Simulation summary

At the GGA-PBE level, the (100) surface of VW3Ge2Si6 in C2/m (7.9 Å film) shows a mean density of states in a window of roughly ±0.2 eV centred on EF of 0.627 states/eV per atom.

According to RPBE, a (001)-oriented film of Ta2WSi6 (~13 Å thick ({0001} of the parent hexagonal lattice), outermost Ta replaced by Nb) has a mean density of states in a window of roughly ±0.2 eV centred on EF of 0.539 states/eV per atom.

At the PBE+D3(BJ) level, the Cu2Al3 (10-10) surface in P-3m1, No. 164 (14.4 Å slab) (remark: doubtful: the k-mesh, or the interpolation on it, may be too coarse) shows a mean density of states in a window of roughly ±0.2 eV centred on EF of 0.331 states/eV per atom.

According to AM05, a (100) film of VO2 (about 9 Å thick, with S for the outermost O) has a mean density of states in a window of roughly ±0.2 eV centred on EF of 0.426 states/eV per atom, a DOS spin polarization near EF of 71.98 % and a maximum site-projected spin moment of 1.363 Bohr magnetons.